Relaxed structures from a DFT study of N on O's site near the interface of amorphous HfO2 on amorphous InGa3Zn2O8

They can include metastable forms and reference structures, such as a clean host or a free molecule. Learned potentials proposed many of the starting structures, and made any amorphous part.

A periodic cell (Ga30Hf40In10NO159Zn20, charge -1), relaxed in r2SCAN:
260
Lattice="11 0 0 0 11 0 0 0 25.96" pbc="T T T"
O 6.274 8.367 0.009
Ga 0.873 4.829 0.176
O 0.644 1.324 0.384
Ga 1.816 9.35 0.546
O 4.519 5.73 0.731
O 4.286 10.972 0.657
O 0.507 8.07 0.823
O 10.28 5.823 0.938
O 3.447 8.44 0.904
Zn 4.776 1.872 0.977
In 9.751 2.421 1.097
O 7.699 9.943 1.312
Zn 7.294 0.837 1.706
O 1.839 5.498 1.661
O 7.188 5.848 1.703
Zn 7.082 7.955 1.785
In 9.795 9.789 1.817
O 1.059 10.358 1.938
Ga 1.42 1.283 2.132
O 6.227 2.605 2.131
Zn 5.716 4.557 2.06
Ga 4.511 9.759 2.087
O 3.174 2.017 2.178
Ga 0.516 6.762 2.254
O 9.031 7.764 2.336
O 0.605 3.025 2.386
O 9.356 0.836 2.464
O 8.897 3.706 2.548
Ga 8.901 5.593 2.527
In 3.479 6.75 2.46
Zn 2.646 3.832 2.695
O 5.242 8.066 2.853
O 5.784 0.045 2.981
O 1.721 7.838 3.146
O 4.259 4.885 3.369
O 10.602 5.785 3.549
O 3.359 10.151 3.477
Zn 7.552 2.856 3.624
Zn 4.07 0.998 3.709
Ga 1.516 9.647 3.727
Ga 0.188 4.064 3.894
O 10.325 9.622 3.97
O 1.197 0.746 4.062
O 8.187 6.027 4.289
In 10.109 0.782 4.502
In 9.076 7.931 4.491
Ga 6.766 10.642 4.467
O 1.923 4.276 4.558
Ga 5.468 7.862 4.708
O 7.119 8.874 4.677
O 8.045 0.966 4.925
O 3.5 6.886 4.864
O 10.265 2.951 5.027
O 6.614 3.537 5.108
Ga 3.502 5.032 5.167
O 3.701 1.968 5.268
Ga 7.237 5.165 5.566
O 1.637 9.305 5.584
O 5.923 6.424 5.722
O 5.899 0.243 5.973
In 1.926 1.221 6.026
Ga 2.784 8.016 6.114
Zn 5.084 2.867 6.207
O 4.601 8.682 6.324
O 10.841 0.323 6.547
O 9.746 7.897 6.454
Zn 0.037 9.31 6.692
Ga 7.508 1.101 6.767
Ga 10.473 3.385 6.801
O 4.114 4.515 6.841
Ga 4.784 10.362 7.109
O 10.578 5.145 7.233
O 1.088 2.642 7.316
O 7.968 5.165 7.281
O 3.076 -0.001 7.383
Zn 5.681 7.226 7.418
O 6.355 2.299 7.592
O 9.119 2.305 7.564
Ga 9.152 6.593 7.617
O 2.075 7.416 7.692
O 8.362 10.745 7.774
Ga 9.971 0.622 8.231
Zn 0.948 5.877 8.267
O 7.417 7.627 8.256
O 0.458 9.828 8.633
O 5.831 10.364 8.6
In 7.729 3.578 8.713
Ga 4.248 4.656 8.791
O 4.585 6.647 8.89
Ga 7.515 9.408 8.889
Ga 2.25 10.343 8.905
Zn 1.799 2.662 9.03
O 3.817 2.851 9.13
Zn 5.604 1.431 9.195
O 10.247 6.872 9.178
Ga 2.883 7.376 9.437
O 6.049 4.617 9.603
O 2.399 5.441 9.562
O 3.511 9.166 9.559
O 2.036 0.787 9.976
O 10.011 1.028 10.044
Ga 10.784 8.717 10.008
O 7.283 1.971 10.11
O 9.009 9.281 10.079
In 6.397 6.66 10.187
O 8.88 4.184 10.437
O 1.378 7.799 10.566
O 6.498 8.879 10.552
Ga 9.591 5.883 10.661
Ga 4.89 9.852 10.698
O 4.929 0.674 10.804
O 1.145 3.154 10.759
Ga 8.425 0.88 11.112
Zn 0.585 0.495 11.181
In 3.429 2.027 11.156
O 8.209 6.884 11.204
Ga 1.856 4.829 11.386
Zn 7.245 3.442 11.589
O 3.55 4.063 11.651
O 0.01 5.34 11.667
O 5.1 6.697 11.819
Ga 8.04 8.805 11.787
O 0.199 9.633 11.774
In 10.305 3.136 12.024
O 4.46 9.345 12.397
O 8.41 2.169 12.511
Ga 4.753 5.088 12.496
Ga 1.141 8.099 12.479
N 8.236 10.597 12.474
O 2.106 6.384 12.808
O 2.951 1.048 12.913
O 0.104 1.322 12.883
O 6.156 4.036 12.987
Zn 5.649 8.039 13.198
Zn 10.104 10.481 13.286
O 1.314 3.792 13.353
O 10.566 7.453 13.366
O 7.524 8.096 13.434
Zn 3.458 10.267 13.639
O 9.701 4.258 13.76
Hf 0.23 5.576 13.831
Hf 1.71 2.035 14.088
O 2.087 8.663 14.071
Hf 7.434 0.748 14.207
O 4.246 5.292 14.313
Zn 8.891 7.444 14.577
Hf 3.132 6.955 14.691
O 5.778 1.998 14.791
O 4.864 7.955 14.984
O 0.114 10.465 14.982
Hf 5.554 3.967 15.062
O 5.884 10.566 15.198
O 8.63 2.155 15.273
O 1.623 5.702 15.341
O 8.532 10.602 15.297
O 3.01 10.805 15.45
O 3.206 2.647 15.485
O 7.196 5.011 15.553
O 10.027 5.972 15.587
Hf 9.032 4.129 15.72
O 0.666 1.873 15.817
Hf 4.569 0.944 16.123
Hf 1.444 9.47 16.095
Hf 9.919 0.776 16.153
O 7.882 7.763 16.241
Hf 6.142 8.864 16.399
O 2.618 7.707 16.584
O 10.918 8.079 16.737
O 10.925 4.022 16.934
Hf 0.625 6.188 17.039
O 5.352 3.993 17.066
Hf 1.847 2.963 17.152
O 5.95 1.224 17.605
O 5.42 7.231 17.559
O 10.125 10.355 17.61
O 8.42 4.297 17.672
Hf 6.815 5.661 17.754
Hf 9.088 8.491 17.762
O 4.846 9.783 17.799
O 3.472 1.833 17.88
O 9.497 1.802 17.919
O 7.423 9.676 17.93
O 2.091 10.094 17.868
O 2.127 4.823 17.992
Hf 3.622 8.125 18.387
O 1.032 1.829 18.639
O 8.195 6.838 18.719
Hf 5.271 2.856 18.788
Hf 10.038 3.632 18.839
O 10.716 5.734 18.854
O 1.616 7.524 18.988
Hf 6.388 10.958 19.212
Hf 10.044 0.421 19.311
Hf 2.64 0.477 19.305
O 6.045 4.805 19.395
O 10.092 8.399 19.567
O 3.8 6.476 19.65
O 6.904 2.106 19.794
Hf 1.764 5.633 19.893
O 4.614 0.924 19.983
O 3.251 9.428 20.07
O 8.32 10.811 20.142
O 8.831 4.501 20.218
O 0.761 10.777 20.203
O 0.693 3.929 20.326
O 4.167 3.436 20.407
Hf 9.434 6.467 20.424
O 9.819 2.104 20.497
Hf 0.924 8.755 20.504
O 6.113 9.718 20.909
O 2.359 1.594 21.143
Hf 4.738 5.325 21.122
Hf 7.644 3.23 21.285
O 0.385 6.768 21.259
O 8.047 7.66 21.332
Hf 0.56 2.315 21.505
O 2.65 5.574 21.722
Hf 4.352 9.025 21.844
Hf 8.065 9.604 21.808
O 10.232 9.465 21.924
Hf 4.211 1.993 21.973
O 6.632 4.877 21.954
O 5.282 7.16 22.005
O 2.269 8.418 22.125
O 6.23 2.116 22.498
O 9.116 5.663 22.458
O 4.225 10.942 22.511
O 4.238 3.952 22.878
Hf 7.221 6.641 22.934
O 8.7 2.779 22.961
O 0.477 3.463 23.127
Hf 1.626 6.738 23.05
O 0.409 0.922 23.225
O 7.161 8.687 23.485
O 8.64 10.743 23.487
Hf 10.637 10.143 23.725
Hf 9.654 4.357 23.871
O 0.32 8.193 23.948
O 3.171 1.697 24.013
O 4.262 8.902 24.005
Hf 7.107 2.183 24.399
O 3.096 6.337 24.391
O 0.309 5.775 24.501
O 5.787 5.94 24.457
Hf 3.926 10.845 24.545
O 6.069 0.293 24.691
Hf 1.27 2.15 24.653
O 8.47 6.583 24.72
Hf 4.139 4.457 24.755
O 1.925 10.288 24.948
O 8.017 3.929 25.049
Hf 7.483 9.927 25.143
Hf 4.622 7.435 25.347
O 5.42 2.987 25.393
Hf 10.192 7.343 25.38
O 10.674 3.478 25.525
O 2.33 3.803 25.458
O 9.59 9.399 25.493
Zn 7.202 5.486 25.802
O 8.213 1.28 25.888

A periodic cell (Ga30Hf40In10NO159Zn20, charge +2, net moment 1 μB), relaxed in r2SCAN:
260
Lattice="11 0 0 0 11 0 0 0 25.96" pbc="T T T"
O 6.284 8.382 0.011
Ga 0.867 4.828 0.207
O 0.625 1.322 0.376
Ga 1.825 9.35 0.549
O 4.526 5.727 0.741
O 4.293 10.981 0.67
O 0.498 8.09 0.849
O 3.459 8.446 0.911
Zn 4.785 1.882 0.971
O 10.29 5.829 0.962
In 9.731 2.429 1.074
O 7.711 9.945 1.324
Zn 7.293 0.835 1.715
O 1.846 5.51 1.684
O 7.192 5.849 1.713
Zn 7.09 7.959 1.773
In 9.811 9.795 1.802
O 1.086 10.373 1.942
Ga 1.434 1.297 2.101
O 6.228 2.622 2.149
Zn 5.709 4.57 2.052
Ga 4.518 9.765 2.092
O 3.185 2.03 2.172
Ga 0.536 6.786 2.271
O 9.033 7.768 2.329
O 9.354 0.849 2.449
O 0.626 3.046 2.357
In 3.494 6.758 2.45
Ga 8.919 5.622 2.514
O 8.945 3.729 2.562
Zn 2.649 3.84 2.694
O 5.254 8.071 2.859
O 5.806 0.052 2.99
O 1.753 7.852 3.16
O 4.256 4.886 3.385
O 3.388 10.166 3.503
Zn 7.555 2.916 3.595
O 10.618 5.823 3.572
Zn 4.103 1.022 3.675
Ga 1.547 9.661 3.717
Ga 0.182 4.085 3.843
O 1.206 0.778 4.044
O 10.341 9.633 3.967
O 8.208 6.049 4.295
In 10.118 0.807 4.446
In 9.086 7.953 4.471
Ga 6.788 10.648 4.469
O 1.907 4.244 4.601
Ga 5.483 7.87 4.701
O 7.126 8.882 4.723
O 3.513 6.888 4.886
O 8.076 0.949 4.951
O 10.284 2.992 5.02
O 6.701 3.539 5.158
Ga 3.483 5.037 5.157
O 3.752 1.984 5.253
Ga 7.261 5.203 5.564
O 1.655 9.314 5.585
O 5.925 6.431 5.73
O 5.926 0.261 5.987
In 1.943 1.307 5.954
Ga 2.797 8.029 6.104
Zn 5.112 2.92 6.167
O 4.607 8.706 6.348
O 10.859 0.31 6.476
O 9.744 7.923 6.458
Zn 0.046 9.314 6.639
Ga 7.494 1.167 6.746
Ga 10.493 3.464 6.764
O 4.088 4.524 6.856
Ga 4.739 10.421 7.063
O 1.038 2.611 7.334
O 7.961 5.257 7.316
O 3.038 0.052 7.357
O 10.551 5.167 7.423
Zn 5.672 7.257 7.399
O 9.127 2.37 7.501
O 6.346 2.355 7.598
Ga 9.147 6.677 7.649
O 2.101 7.43 7.712
O 8.337 10.881 7.911
Ga 10.066 0.742 8.075
Zn 1.069 5.848 8.202
O 7.407 7.705 8.271
In 7.764 3.619 8.647
O 0.433 9.805 8.635
O 5.736 10.454 8.614
Ga 4.247 4.646 8.774
Ga 7.36 9.483 8.799
O 4.6 6.64 8.89
Ga 2.231 10.343 8.855
Zn 1.854 2.603 8.997
Zn 5.519 1.552 9.193
O 3.833 2.861 9.168
O 10.141 7.054 9.281
Ga 2.893 7.41 9.456
O 2.437 5.488 9.597
O 3.499 9.194 9.57
O 6.076 4.568 9.654
O 10.184 1.094 9.898
O 2.05 0.762 9.963
O 7.38 1.959 10.024
Ga 10.8 8.755 10.035
In 6.308 6.625 10.176
O 8.863 9.618 10.231
Ga 8.535 0.594 10.508
O 8.908 4.136 10.481
O 6.437 8.887 10.504
O 1.394 7.869 10.628
O 1.265 3.163 10.737
Ga 9.61 5.866 10.662
Ga 4.851 9.95 10.694
O 4.937 0.779 10.851
Zn 0.674 0.441 11.235
O 8.154 6.808 11.181
In 3.352 2.032 11.252
Zn 7.135 3.365 11.435
Ga 1.935 4.848 11.405
O 0.044 5.335 11.635
Ga 7.987 8.611 11.585
O 3.617 4.063 11.707
In 10.401 3.191 11.884
O 5.194 6.711 11.932
O 0.034 9.607 11.855
N 7.906 0.529 12.332
O 4.541 9.457 12.418
Ga 1.115 8.013 12.513
Ga 4.825 5.075 12.569
O 10.763 1.309 12.737
O 7.846 1.839 12.696
O 2.56 0.847 12.802
O 2.113 6.3 12.827
O 6.276 4.026 12.954
Zn 5.715 8.158 13.231
O 1.25 3.656 13.31
O 10.529 7.355 13.344
O 7.652 8.58 13.327
Zn 10.242 10.46 13.466
Zn 3.35 10.207 13.621
O 9.666 4.125 13.71
Hf 0.234 5.458 13.856
Hf 1.424 1.862 14.127
O 2.062 8.591 14.055
Hf 7.242 0.712 14.419
O 4.336 5.225 14.393
Zn 8.97 7.58 14.534
Hf 3.168 6.903 14.729
O 5.558 1.97 14.806
O 8.881 10.612 14.857
O 4.923 7.91 14.963
O 0.518 10.881 15.007
Hf 5.762 3.976 15.065
O 1.652 5.625 15.355
O 5.957 10.524 15.395
O 8.331 2.088 15.454
O 2.848 2.323 15.508
O 3.207 10.53 15.508
O 7.354 5.014 15.565
O 10.087 5.877 15.567
O 0.154 2.32 15.669
Hf 9.164 4.03 15.793
O 7.944 7.874 16.11
Hf 9.894 0.841 16.166
Hf 4.449 0.937 16.205
Hf 1.485 9.47 16.182
Hf 6.128 8.773 16.507
O 2.652 7.679 16.592
O 10.939 8.065 16.65
O 5.4 3.93 17.029
O 10.942 4.12 17.109
Hf 0.673 6.183 17.084
Hf 1.753 2.999 17.163
O 10.212 10.351 17.504
O 5.887 1.169 17.625
O 5.439 7.118 17.552
O 8.435 4.236 17.688
Hf 9.125 8.475 17.743
Hf 6.845 5.572 17.806
O 9.448 1.783 17.93
O 3.448 1.893 17.911
O 7.493 9.689 17.89
O 2.144 10.104 17.883
O 2.175 4.822 18.01
O 4.92 9.657 17.981
O 0.983 1.745 18.505
Hf 3.632 8.053 18.459
O 8.223 6.833 18.651
Hf 5.253 2.824 18.815
Hf 10.014 3.616 18.926
O 10.726 5.763 18.91
O 1.617 7.503 18.976
Hf 6.379 10.922 19.239
Hf 10.043 0.371 19.286
Hf 2.64 0.488 19.349
O 6.064 4.743 19.422
O 10.112 8.445 19.538
O 3.802 6.445 19.691
O 6.889 2.07 19.799
Hf 1.747 5.606 19.934
O 4.595 0.912 19.996
O 3.201 9.406 20.099
O 8.326 10.783 20.131
O 0.764 10.776 20.194
O 0.702 3.875 20.301
O 8.814 4.513 20.256
O 4.17 3.428 20.441
Hf 9.441 6.488 20.446
O 9.84 2.052 20.476
Hf 0.948 8.756 20.538
O 6.11 9.733 20.949
O 2.331 1.616 21.126
Hf 4.716 5.309 21.196
Hf 7.581 3.236 21.295
O 0.388 6.778 21.27
O 8.026 7.672 21.303
Hf 0.526 2.287 21.555
O 2.627 5.561 21.754
Hf 8.077 9.61 21.822
Hf 4.342 9.028 21.876
O 10.252 9.457 21.93
Hf 4.186 2 22.012
O 6.618 4.886 21.985
O 5.272 7.165 22.025
O 2.266 8.414 22.162
O 6.203 2.125 22.505
O 9.127 5.705 22.456
O 4.19 10.951 22.519
O 8.683 2.813 22.942
O 4.228 3.966 22.906
Hf 7.228 6.658 22.943
O 0.462 3.482 23.133
Hf 1.618 6.736 23.093
O 0.417 0.926 23.236
O 7.199 8.681 23.502
O 8.657 10.752 23.491
Hf 10.649 10.139 23.741
Hf 9.637 4.386 23.884
O 3.163 1.713 24.02
O 0.317 8.19 23.971
O 4.276 8.916 24.015
Hf 7.101 2.184 24.404
O 3.1 6.347 24.413
O 0.309 5.779 24.529
O 5.795 5.948 24.469
Hf 3.92 10.856 24.558
O 6.063 0.299 24.683
Hf 1.262 2.175 24.665
O 8.488 6.537 24.727
Hf 4.135 4.468 24.792
O 1.925 10.284 24.951
O 8.028 3.906 25.081
Hf 7.49 9.948 25.155
Hf 4.638 7.447 25.348
O 5.424 2.994 25.402
Hf 10.185 7.344 25.403
O 10.669 3.489 25.524
O 2.328 3.809 25.488
O 9.593 9.403 25.501
Zn 7.199 5.469 25.812
O 8.199 1.263 25.889

A periodic cell (Ga30Hf40In10NO159Zn20, charge +2, net moment 1 μB), relaxed in r2SCAN:
260
Lattice="11 0 0 0 11 0 0 0 25.96" pbc="T T T"
Ga 0.914 4.806 0.212
O 0.665 1.311 0.346
Ga 1.86 9.329 0.532
O 4.553 5.727 0.741
O 4.334 10.985 0.669
O 0.614 7.999 0.798
O 3.507 8.451 0.905
Zn 4.795 1.888 0.982
O 10.317 5.797 0.956
In 9.737 2.44 1.06
O 7.702 9.944 1.329
Zn 7.292 0.834 1.728
O 1.879 5.492 1.697
O 7.222 5.853 1.702
Zn 7.119 7.953 1.778
In 9.81 9.813 1.792
O 1.075 10.352 1.901
Ga 1.44 1.295 2.084
O 6.234 2.634 2.141
Zn 5.725 4.59 2.055
Ga 4.544 9.783 2.105
O 3.196 2.031 2.194
O 0.63 3.041 2.337
Ga 0.547 6.764 2.268
O 9.085 7.769 2.3
O 9.343 0.859 2.443
In 3.504 6.789 2.439
Ga 8.937 5.6 2.514
O 8.937 3.71 2.569
Zn 2.694 3.85 2.706
O 5.278 8.094 2.86
O 5.803 0.078 3.049
O 1.736 7.846 3.177
O 4.277 4.947 3.396
O 3.365 10.159 3.477
Zn 7.538 2.913 3.61
O 10.624 5.799 3.567
Zn 4.06 1.012 3.713
Ga 1.512 9.659 3.693
Ga 0.227 4.075 3.839
O 10.359 9.634 3.932
O 1.187 0.766 4.016
O 8.2 6.072 4.269
In 10.097 0.812 4.431
In 9.105 7.963 4.45
Ga 6.797 10.684 4.528
O 1.943 4.275 4.588
Ga 5.492 7.92 4.709
O 7.153 8.909 4.715
O 3.511 6.981 4.903
O 8.073 0.998 4.997
O 10.346 2.977 5.021
O 6.617 3.58 5.122
Ga 3.483 5.134 5.154
O 3.696 1.853 5.362
Ga 7.228 5.228 5.523
O 1.68 9.44 5.6
O 5.916 6.473 5.731
In 1.893 1.063 5.995
O 6.004 0.232 6.102
Ga 2.823 8.138 6.131
Zn 5.035 2.933 6.166
O 10.738 0.225 6.436
O 9.778 7.923 6.432
O 4.633 8.768 6.372
Zn 0.073 9.292 6.716
Ga 7.517 1.231 6.83
Ga 10.486 3.489 6.753
O 4.059 4.58 6.834
O 7.985 5.286 7.249
Ga 4.777 10.453 7.17
O 10.609 5.174 7.367
Zn 5.691 7.292 7.41
O 3.058 0.02 7.476
O 0.808 2.309 7.486
O 9.073 2.431 7.47
O 6.288 2.411 7.585
Ga 9.121 6.715 7.626
O 2.086 7.571 7.736
Ga 10.259 0.96 8.059
O 8.305 0.048 8.198
O 7.429 7.743 8.238
Zn 0.985 6.02 8.256
In 7.691 3.719 8.62
Ga 4.213 4.741 8.748
O 0.465 9.859 8.669
O 5.729 10.453 8.744
O 4.581 6.756 8.896
Ga 7.37 9.471 8.869
Zn 1.884 2.617 9.003
Ga 2.253 10.357 8.993
O 3.789 2.962 9.144
Zn 5.426 1.741 9.249
O 10.182 7.025 9.22
Ga 2.885 7.488 9.485
O 6.014 4.684 9.577
O 2.434 5.574 9.57
O 3.498 9.241 9.777
O 10.169 1.197 9.897
O 2.026 0.806 10.042
O 7.288 2.134 9.992
Ga 10.757 8.796 10.036
Ga 8.435 0.683 10.207
O 8.927 9.503 10.205
In 6.24 6.67 10.253
O 8.899 4.173 10.431
Ga 9.605 5.885 10.639
O 1.341 7.906 10.633
O 6.457 8.892 10.575
O 1.281 3.229 10.73
Ga 4.924 10.064 10.764
O 4.857 0.907 10.885
O 8.144 6.809 11.149
Zn 0.609 0.436 11.25
Ga 1.944 4.934 11.348
In 3.235 2.084 11.395
Zn 7.243 3.415 11.498
O 0.059 5.375 11.583
Ga 8.048 8.611 11.612
O 3.592 4.115 11.728
In 10.39 3.199 11.826
O 10.983 9.623 11.904
O 5.177 6.703 12.039
N 7.771 0.45 12.053
O 7.903 1.718 12.542
Ga 1.073 8.05 12.528
O 4.742 9.724 12.568
O 10.653 1.307 12.672
Ga 4.824 5.039 12.67
O 2.107 6.311 12.803
O 2.395 0.907 12.915
O 6.213 3.876 12.976
O 1.095 3.613 13.335
Zn 5.733 8.207 13.26
O 7.695 8.517 13.348
O 10.516 7.351 13.352
Zn 10.026 10.553 13.391
O 9.494 4.287 13.528
Zn 3.27 10.266 13.612
Hf 0.211 5.443 13.802
O 2.074 8.607 14.023
Hf 6.887 0.81 14.177
Hf 1.15 1.845 14.246
O 4.364 5.153 14.48
Zn 8.963 7.479 14.528
Hf 3.172 6.871 14.706
O 8.579 10.828 14.701
O 5.136 1.797 14.834
O 4.934 7.877 14.976
Hf 5.807 3.778 15.123
O 0.301 10.9 15.086
O 7.632 2.387 15.229
O 10.367 2.323 15.26
O 1.641 5.649 15.286
O 5.963 10.454 15.375
O 3.026 10.561 15.512
Hf 9.051 3.974 15.604
O 7.246 5.088 15.579
O 10.095 5.76 15.559
O 2.339 2.409 15.707
Hf 9.624 0.737 16.132
O 7.997 7.865 16.115
Hf 1.393 9.472 16.229
Hf 4.505 0.583 16.396
Hf 6.163 8.712 16.469
O 2.615 7.684 16.567
O 10.911 7.985 16.669
Hf 0.678 6.1 17.021
O 0.102 3.923 17.07
O 5.405 3.88 17.073
Hf 1.916 3.039 17.491
O 10.227 10.298 17.472
O 8.492 4.221 17.581
O 5.464 7.149 17.602
O 6.033 1.131 17.678
Hf 6.861 5.541 17.746
O 4.793 9.749 17.703
Hf 9.135 8.421 17.781
O 9.376 1.719 17.892
O 7.477 9.636 17.936
O 2.126 10.023 17.937
O 3.542 1.768 17.977
O 2.28 4.978 17.991
Hf 3.616 8.069 18.415
O 0.978 1.593 18.558
O 8.236 6.78 18.648
Hf 5.356 2.779 18.836
Hf 10.013 3.566 18.818
O 10.751 5.714 18.852
O 1.65 7.534 19.03
Hf 10.198 0.372 19.24
Hf 6.556 10.972 19.319
Hf 2.735 0.379 19.42
O 6.117 4.714 19.404
O 10.13 8.395 19.564
O 3.839 6.463 19.699
O 7.006 2.057 19.843
Hf 1.792 5.638 19.926
O 4.719 0.884 20.042
O 0.848 3.805 20.126
O 3.371 9.404 20.079
O 8.474 10.772 20.149
O 8.859 4.466 20.188
O 0.84 10.714 20.258
O 9.916 2.05 20.442
O 4.218 3.399 20.419
Hf 9.468 6.423 20.416
Hf 0.936 8.712 20.584
O 6.221 9.72 20.965
O 2.408 1.577 21.117
Hf 4.763 5.29 21.153
Hf 7.676 3.238 21.331
O 0.406 6.713 21.278
O 8.098 7.634 21.31
Hf 0.606 2.306 21.501
O 2.671 5.524 21.743
Hf 8.181 9.573 21.834
Hf 4.432 8.997 21.872
Hf 4.26 1.977 22.01
O 6.655 4.862 21.97
O 5.341 7.136 22.023
O 10.325 9.404 21.967
O 2.335 8.366 22.126
O 9.144 5.608 22.406
O 6.267 2.11 22.512
O 4.247 10.923 22.518
O 4.279 3.944 22.89
Hf 7.276 6.624 22.929
O 8.734 2.785 22.984
O 0.504 3.488 23.084
Hf 1.676 6.701 23.09
O 0.473 0.92 23.199
O 7.283 8.649 23.506
O 8.737 10.721 23.507
Hf 10.733 10.133 23.765
Hf 9.671 4.385 23.906
O 3.209 1.691 24.011
O 0.379 8.167 23.973
O 4.328 8.893 24.014
Hf 7.138 2.164 24.419
O 3.159 6.329 24.398
O 0.36 5.756 24.525
O 5.848 5.92 24.469
Hf 1.301 2.169 24.635
Hf 3.964 10.835 24.551
O 6.106 0.269 24.669
O 8.573 6.448 24.684
Hf 4.183 4.45 24.771
O 1.954 10.263 24.929
O 8.083 3.864 25.131
Hf 7.538 9.935 25.153
O 5.457 2.973 25.397
Hf 10.241 7.325 25.401
Hf 4.692 7.426 25.353
O 10.722 3.467 25.51
O 2.373 3.797 25.472
O 9.654 9.382 25.53
Zn 7.249 5.45 25.809
O 8.229 1.223 25.892
O 6.356 8.341 25.947
